Computed values

Compound & Symmetry & System & Method & Remark & Result \\
\hline
monoclinic HfO$_{2}$ & P2$_{1}$/c, No. 14 & Ru at an interstitial site, net magnetization 2 μB (q = +4), 1 μB (q = +3) & HISS & an unsure charge correction; the host also self-traps holes; such barriers missed their lab check, and real ones can be far lower & classical capture barrier from the configuration-coordinate curves (hole capture at charge +3) 0.03 eV; Marcus capture barrier (hole capture at charge +3) 0.02 eV \\
β-Si$_{3}$N$_{4}$ & - & P at the Si position, net magnetization 1 μB (q = 0), 0 μB (q = -1), metastable geometry for q = 0 & hybrid DFT (HSE06) & one charge is never the lowest (negative U); it has rearranged away from the named sites; the carrier changes its orbital on the way; one vibration describes it poorly; such barriers missed their lab check, and real ones can be far lower & classical capture barrier from the configuration-coordinate curves (electron capture at charge 0) 0.00 eV; Marcus capture barrier (electron capture at charge 0) 0.00 eV; Marcus capture barrier (hole capture at charge -1) 0.07 eV \\